The Hf_Ti^{0} defect (site 1 of 2) in tetragonal ordered Hf0.25Ti0.75Zn (space group P4/mmm, tetragonal) (32-atom supercell, elemental reference states) was studied in GGA-PBEsol, where its E_form equals 0.05 eV.
A neutral Hg-on-Cd antisite (site 2 of 5) in Cd5HgS3Se3 (space group Cm) (36-atom cell, from the pure elements) was studied in GGA-PBEsol, where its E_form equals 0.87 eV.
The K_i^{0} defect in hexagonal KSe (space group P-62m, hexagonal) (K-rich limit, 36-atom supercell) was studied in GGA-PBEsol, where its E_form equals -0.67 eV.
The Vac_Ni^{0} defect in orthorhombic Al4Cu2NiIr (space group Cmm2, orthorhombic) (32-atom supercell, elemental reference states) was studied in HSE (remark: doubtful: it includes the strain energy of another functional's geometry), where its E_form equals 2.02 eV.
The Vac_Ge^{0} defect (site 5 of 7) in monoclinic Ge7Si5 (space group Pm, monoclinic) (Ge-rich limit, 24-atom supercell) was studied in MACE-MPA-0 (machine-learned potential), where its E_form equals 2.16 eV.
Within PET-OMat-S (machine-learned potential), the Si_Co^{0} defect (12-fold site) in hexagonal ZrCo6Si4 (space group P-6m2, hexagonal) (33-atom supercell, elemental reference states) is found to have an E_form of 1.00 eV.
Within r²SCAN, a neutral Mo vacancy in ScMoB2 (space group Amm2) (28-atom cell, from the pure elements) is found to have an E_form of 4.09 eV.
Within r2SCAN+SOC, the Pt_Ag^{0} defect (next to 5 Ag and 7 Pt) in orthorhombic Ag5Pt7 (space group Pmm2, orthorhombic) (Pt-rich limit, 36-atom supercell) (remark: doubtful: it includes the strain energy of another functional's geometry) is found to have an E_form of 0.15 eV.
Within MACE-MPA-0 (machine-learned potential), the B_i^{0} defect in hexagonal Fe3Mn3Ge2 (space group P-6m2, hexagonal) (24-atom supercell, elemental reference states) is found to have an E_form of 0.22 eV.
The Vac_P^{0} defect (site 3 of 5) in trigonal Al6In2P5As3 (space group P3m1, trigonal) (48-atom supercell, elemental reference states) was studied in HSE (remark: doubtful: it includes the strain energy of another functional's geometry), where its E_form equals 2.99 eV.
The Vac_P^{0} defect (8-fold site) in hexagonal Co7P4 (space group P-6m2, hexagonal) (Co-rich limit, 33-atom supercell) was studied in r²SCAN (remark: doubtful: it includes the strain energy of another functional's geometry), where its E_form equals 1.00 eV.
Within GGA-PBEsol, the Mg_Ge^{0} defect in orthorhombic MgYbGe (space group Pnma, orthorhombic) (24-atom supercell, elemental reference states) is found to have an E_form of 2.57 eV.